Calculated properties

Task: estimate the PBEsol result for Al diffusion along the coincidence interface of Cu(111) with β-Si3N4(0001) (matched at 9:1 surface cells, rotated by 0°, Si3N4 strained by -0.3% and -0.3%) (remark: the same calculation in r2SCAN missed its lab check; an idealized interface).
Answer: activation energy including any defect formation (along [-101]) 1.74 eV, activation energy including any defect formation (along [1-21]) 1.74 eV, activation energy in the easiest direction minus the bulk's -0.24 eV and activation energy in the easiest direction minus the bulk's, plus the segregation energy -0.46 eV